According to HSE06 ΔSCF on r²SCAN+rVV10 geometries, a Zr atom (in C6H18N3Zr; bonded to 3 N, and to 2 O of the surface) of the adsorbed product of the step O-H* + Zr(NMe2)4 → O-Zr(NMe2)3* + HNMe2 on monoclinic ZrO2(-111) hydroxylated to 4.5 bridged OH groups/nm² (coverage 0.75 per nm²) (remark: not checked against measurements; the product may have lower forms; less sure for a transition metal in a compound) has a core-level Zr 3d5/2 binding-energy shift (relative to Zr bonded to 4 N in gaseous Zr(NMe2)4) of 0.04 eV. According to r²SCAN ΔSCF on r²SCAN+rVV10 geometries, a Zr atom (in C8H26N4Zr; bonded to 4 N, and to 2 O of the surface) of reacted Zr(NMe2)4 (turned into C8H26N4Zr (with H2 from the slab, on O)) on α-cristobalite SiO2(101) with 4.9 single silanols per nm² (coverage 0.61 per nm²) (remark: not checked against measurements; other products may be lower; less sure for a transition metal in a compound) has a core-level Zr 3d5/2 binding-energy shift (relative to Zr bonded to 4 N in gaseous Zr(NMe2)4) of 1.72 eV, an initial-state part of the Zr 3d5/2 shift (relative to Zr bonded to 4 N in gaseous Zr(NMe2)4) of 2.18 eV and a final-state (screening) part of the Zr 3d5/2 shift (relative to Zr bonded to 4 N in gaseous Zr(NMe2)4) of -0.46 eV.